magnesium zinc nitride Mg2ZnN2 in P-3m1 / DFT-r2SCAN / mean atomic volume 11.2 A^3/atom